Calculated properties

Crystal	Symmetry	System	Functional	Remark	Result
La- and F-doped o-HfO2 (Pca2₁), La on 6.25% of cation sites and F on 3.12% of anion sites	-	zero stress, single Hf30La2O62F2 SQS, single domain, axis 1 ∥ long axis, axis 3 ∥ P (fluorite reference)	DFT (LDA)	not checked against measurements	piezoelectric constant e33 -1.48 C/m²; piezoelectric constant e31 -1.32 C/m²; piezoelectric constant e32 -1.20 C/m²; piezoelectric constant e15 -0.16 C/m²; piezoelectric constant e24 0.76 C/m²
amorphous In-Zn oxide (In:Zn = 1:2)	-	O atom (of a hydroxyl; neighbours Zn at 2.00 Å (which has 4 O), In at 2.17 Å (6 O), In at 2.24 Å (6 O); H at 1.020 Å; 1.02 Å from the defect) at interstitial H (charge +1; as a hydroxyl; nearest metals Zn at 2.3 Å, Zn at 2.4 Å, In at 2.4 Å, Zn at 2.4 Å and In at 2.8 Å)	DFT-r2SCAN	not checked against measurements; a learned potential made the glass; without the cell's charged background, about 0.2 eV higher per unit of positive charge; with the core hole its sign may differ	initial-state O 1s binding-energy shift (relative to its element's mean in the defect-free film) 0.63 eV; initial-state O 1s binding-energy shift (relative to the same atom without the defect) 1.22 eV
gas-phase dissociative electron attachment e⁻ + AlMe3(OH2) → AlMe3⁻ + H2O	-	-	ωB97M-V//ωB97X-D3(BJ)	not checked against measurements	thermochemical threshold energy at 0 K 0.85 eV
zinc-blende AlAs	F-43m	interstitial Fe, neutral, 2 unpaired electrons, 1e20 defects/cm³	r2SCAN + T-matrix and Boltzmann transport	this method missed its lab check; leaves out scattering by the defect's spin or reorientation	lattice thermal conductivity at 300 K (with only the defect's force-constant change, as if it had no mass) 70.7 W/(m K)
La- and F-doped o-ZrO2 (Pca2₁), La on 12.5% of cation sites and F on 6.25% of anion sites	-	unstressed, disorder represented by a single Zr28La4O60F4 quasirandom cell	DFT-r2SCAN	not checked against measurements	lattice constant a 5.363 Å; lattice constant b 5.151 Å; lattice constant c 5.205 Å
RuO4(ads) on bare monoclinic-phase HfO2(-111)	-	molecular adsorption, coverage 0.76 nm⁻²	r2SCAN+rVV10	the gap nearly closes, so it's sensitive to the cell and method	deformation energy of the surface 0.24 eV; deformation energy of the adsorbate 0.48 eV; interaction energy of the deformed adsorbate and surface -2.13 eV; nonlocal dispersion term of the adsorption energy -0.43 eV; zero-point energy change on adsorption 0.02 eV; highest harmonic wavenumber of the adsorbate 957 cm-1
gas-phase ion-pair formation e⁻ + Ti(NH2)(NMe2)2 → Ti(NH2)(NMe2)⁺ + NMe2⁻ + e⁻	-	-	PBE0-D3(BJ)//ωB97X-D3(BJ)	not checked against measurements	thermochemical threshold energy at 0 K 9.06 eV
amorphous Ga-Zn oxide (Ga:Zn = 1:1)	-	Ga atom (neighbours O at 1.83, 1.84, 1.85 and 1.89 Å; nearest metal Zn at 3.00 Å; 3.2 Å from the defect) at interstitial H (charge 0; as H on metal; nearest metals Zn at 1.7 Å, Zn at 1.8 Å, Ga at 3.2 Å, Ga at 3.3 Å and Ga at 3.3 Å)	HSE06 on r2SCAN geometries	a learned potential made the glass; the structure isn't a minimum in HSE06; this form is never the stable one in HSE06	net s spin on the atom (in its PAW sphere) -0.001 electrons; net p spin on the atom (in its PAW sphere) -0.001 electrons; net d spin on the atom (in its PAW sphere) 0.001 electrons
the aqueous cleavage of the Al-O bond of AlF2(H2O)-OAl(OH)2(H2O) (a cluster model of Al2O3) by acid hydrolysis with H3O⁺	-	3 further explicit waters, etchant at 1 mol/L, hydrolysis	PBE0-D3(BJ)/SMD//B3LYP-D4	this method missed its lab check; the metal has fewer neighbors than in many solids, so may react far more easily than its film; the metal may hold too few waters; ωB97M-V's barriers on metals are below measured ones; forms with a further bridge, which can be much lower, were left out	Gibbs energy barrier at 25 °C (largest rise from the reactants or any minimum reached first) 49.8 kJ/mol; log10 of the Eyring rate per bond in s⁻¹ (25 °C, 1 mol/L of etchant) 4.1
amorphous oxide with a metal composition of In:Ga:Zn = 3:1:1	-	In atom (neighbours O at 2.03, 2.04, 2.08 and 2.12 Å; nearest metal In at 3.22 Å; 2.35 Å from the defect) at an O vacancy (charge +2; the missing O was bonded to 4 In; nearest metals In at 2.4 Å, Ga at 2.4 Å, In at 2.6 Å, In at 2.7 Å and In at 2.7 Å)	LAK on r2SCAN geometries	such values missed their lab check, which had only other elements; a learned potential made the glass; the structure isn't a minimum in HSE06; the sign means little, as η is near 1	quadrupole coupling C_Q of ¹¹⁵In 264 MHz; field-gradient asymmetry η 0.98
alpha-quartz silicon dioxide	P3_221, No. 154	N interstitial (N(i)), lowest-energy configuration for each charge state	DD-r2SCAN	not checked against measurements	lowest principal value of the elastic dipole (positive if it expands the crystal) (charge -1, Fermi level at the valence band top) -10.8 eV; middle principal value of the elastic dipole (positive if it expands the crystal) (charge -1, Fermi level at the valence band top) 3.4 eV; highest principal value of the elastic dipole (positive if it expands the crystal) (charge -1, Fermi level at the valence band top) 3.9 eV
wurtzite GaN	P63mc	Zn on Ga's site, charge -1, no free-carrier scattering, 1e20 defects/cm³, averaged over directions	PBEsol (partly with r2SCAN force constants) + T-matrix and Boltzmann transport	the same calculation in r2SCAN missed its lab check on dopants that give free carriers; the defect's scattering is probably a little low	lattice thermal conductivity at 300 K (with only the defect's force-constant change) 173 W/(m K)
doubly H-occupied O vacancy in amorphous indium gallium oxide (In/Ga = 1/5)	-	average over sites	HSE06 (relaxed in HSE06)	a learned potential made the glass; not checked against measurements; the RPA puts such levels lower in energy	transition level below conduction band (+2/0) 0.00 eV; transition level below conduction band (+2/0, after any downhill hop at each charge) 0.02 eV
reaction ScCl3(AsH3)(g) → ScCl2(AsH3)(g) + Cl(g)	-	-	ωB97M-V//ωB97X-D3(BJ)	not checked against measurements; unsure, as CCSD(T) disagrees	bond dissociation energy at 0 K 5.16 eV
S_Al substitutional defect at the coincidence-site interface of Al3Sc(111) and TiN(111), the latter N-terminated	-	substituting on the most compressed Al site, one solute atom per 0.87 nm², matched at 1:4 surface cells, rotated by 0°, TiN strained by -3.4% and -3.4%	DFT-r2SCAN	not checked against measurements; an idealized interface, with no sites tried inside the TiN	segregation energy from a substitutional site in bulk Al3Sc (negative if bound) -0.52 eV
tetragonal (P42/nmc) Hf0.5Zr0.5O2 co-doped with 12.5 at.% Lu and 12.5 at.% Ta (cation basis)	-	unstressed, disorder represented by a single Hf12Zr12Lu4Ta4O64 quasirandom cell	DFT (LDA)	the same calculation in r2SCAN+rVV10 missed its lab check	energy relative to the polar Pca21 phase 15.9 meV per formula unit
Sn substituting for Se in free-standing monolayer 2H-WSe2	-	-	dielectric-dependent range-separated hybrid r2SCAN	a charge is only barely stable; such values missed their lab check	transition level above valence band (-1/-2) 2.49 eV; transition level below conduction band (-1/-2) 0.09 eV; transition level relative to the vacuum level (-1/-2) -3.28 eV
third transition state in the aqueous cleavage of the Si-O bond of Si(OH)3-OB(OH)3⁻ (a cluster model of borosilicate glass) by F⁻	-	3 further explicit waters, etchant at 1 mol/L, associative path; at this point: Si-O breaks	ωB97M-V/SMD//B3LYP-D4	continuum solvation is poor at so high a charge	Si-O Wiberg bond order (bond to the leaving group) 0.26; intrinsic atomic orbital charge on the central Si 1.92 e; intrinsic atomic orbital charge on the leaving O -0.78 e
the gas-phase dissociation Sb(SH)2 → Sb(SH) + SH	-	-	r2SCAN-D4//ωB97X-D3(BJ)	not checked against measurements	bond dissociation energy at 0 K 2.45 eV
the reaction Rh(acac)3(g) + 9 HCHO(g) → Rh(s) + 9/2 C2H4(g) + 15 CO(g) + 21/2 H2(g)	-	acac: acetylacetonate	ωB97M(2) with measured sublimation enthalpies	the same calculation in ωB97M-V missed its lab check	reaction enthalpy at 298 K 7.12 eV
Pca2_1 ZrO2 (010) slab in vacuum (6 cation layers)	-	clean slab at +1.5% equibiaxial strain, polar axis along [001]	HSE06 on r2SCAN+rVV10 geometries	not checked against measurements; it may have no barrier to the lower form; only metastable; the k-mesh can miss a band edge	ionisation energy (mean of both faces) 8.11 eV; electron affinity (mean of both faces) 3.06 eV; calculated band gap (counting any surface states) 5.05 eV
wurtzite GaN with Mg on 25% of the cation sites and Si on 25% of the cation sites	-	stress-free, one quasi-random Ga24Mg12Si12N48 cell	DFT (LDA)	not checked against measurements	electromechanical coupling kt² 4.0 %
gas-phase dissociative ionization e⁻ + GaCl3(SMe2) → GaCl2(SMe2)⁺ + Cl + 2 e⁻	-	-	ωB97M-V//ωB97X-D3(BJ)	not checked against measurements	thermochemical threshold energy at 0 K 10.87 eV
indium gallium zinc oxide	R3m, No. 160	Si replacing Zn (SiZn), ordered structure, charge state +2, phonon-carrier scattering neglected, directionally averaged	HSE06 (partly with r2SCAN force constants) + T-matrix and Boltzmann transport	the same calculation in r2SCAN missed its lab check on dopants that give free carriers; the defect's scattering is probably a little low; the real, disordered material conducts heat much less well	threshold defect concentration (lowering the lattice thermal conductivity at 300 K by 10%) 1.5e+19 cm⁻³; threshold defect concentration (lowering the lattice thermal conductivity at 300 K by 50%) 3.6e+20 cm⁻³
Fd-3m Si_(1−x)Ga_x with x = 0.781% (3.9×10²⁰ substitutional Ga atoms per cm³)	-	regularly spaced neutral dopants, constrained to the pristine r2SCAN cell, no SO coupling	TASK on r2SCAN geometries	not checked against measurements	Fermi level below the valence band edge (undoped host with as many holes in rigid bands) 0.187 eV; density of states at the Fermi level (undoped host with as many holes in rigid bands) 3.2e+21 per eV per cm³
amorphous oxide with a metal composition of In:Ga:Zn = 1:1:4	-	O atom (bonded to 1 Ga and 3 Zn; 2.91 Å from the defect) at an O vacancy holding one H (charge -1; as H on metal; the missing O was bonded to 1 Ga and 2 Zn; nearest metals Ga at 1.9 Å, Zn at 2.0 Å, Zn at 2.5 Å, Zn at 3.5 Å and Zn at 3.6 Å)	LAK on r2SCAN geometries	such values missed their lab check; a learned potential made the glass; metals trap two of the electrons, and in HSE06 such forms are almost never as stable as charge +1; includes a lasting rearrangement of the glass	quadrupole coupling C_Q of ¹⁷O 2.79 MHz
Sn on Ga's site with added H near the interface of amorphous HfO2 on amorphous InGaZnO4	-	6.2 Å into the amorphous InGaZnO4 from interface 1	TASK	one site in one model; shallow levels aren't counted	stable charge with the Fermi level at the VBM of amorphous InGaZnO4 2 e; stable charge with the Fermi level at the CBM of amorphous InGaZnO4 0.00 e
rhodium aluminide	Pm-3m, No. 221	N diffusing interstitially, at 1 bar N2, assuming a dilute solution and no compound formation	r2SCAN+rVV10 + harmonic transition-state theory on rescaled r2SCAN geometries and vibrations	not checked against measurements	log10 of the permeability in atoms/(m s) (100 °C) -23.3; log10 of the permeability in atoms/(m s) (400 °C) -4.9; log10 of the permeability in atoms/(m s) (800 °C) 3.7
NH2 adsorbed on Mo(110) precovered with 8.9 Cl per nm²	-	1.12 nm² cell	RPBE//rev-vdW-DF2	the same calculation in rev-vdW-DF2 missed its lab check on clean surfaces	formation energy (against NH3(g) and H2(g)) 0.56 eV; change in adsorption energy from the clean surface (positive if weaker) 1.29 eV
Li3Tl	Fm-3m, No. 225	-	r2SCAN + Boltzmann transport with electron-phonon scattering	this method missed its lab check	phonon-limited resistivity at 295 K 15.1 μΩ cm; electron mean free path at 295 K, as ρλ over the phonon-limited resistivity 6.83 nm
bare C54-TiSi2(001)	-	C atom (bonded to 3 H and Al, and to Ti of the surface) of intact adsorbed AlMe2Cl, coverage 0.64 per nm²	r2SCAN ΔSCF on r2SCAN+rVV10 geometries	not checked against measurements; the thin slab distorts; the surface is metastable, as it has a lower form; at best metastable, as a reacted form is lower	core-level C 1s binding-energy shift (relative to C bonded to 3 H and Al in gaseous AlMe2Cl, after adding the adsorbate-free surface's work function) -2.00 eV; initial-state part of the C 1s shift (relative to C bonded to 3 H and Al in gaseous AlMe2Cl, after adding the adsorbate-free surface's work function) 0.61 eV; final-state (screening) part of the C 1s shift (relative to C bonded to 3 H and Al in gaseous AlMe2Cl, after adding the adsorbate-free surface's work function) -2.61 eV
an adlayer of CHC on Ir(111)	-	1.03 nm² cell	optB88-vdW//rev-vdW-DF2	the surface itself rearranges	mean formation energy per adsorbate (4.8 per nm², against CH4(g) and H2(g)) 2.82 eV; mean formation energy per adsorbate (5.8 per nm², against CH4(g) and H2(g)) 2.92 eV; mean formation energy per adsorbate (6.8 per nm², against CH4(g) and H2(g)) 3.09 eV; mean formation energy per adsorbate (8.7 per nm², against CH4(g) and H2(g)) 3.37 eV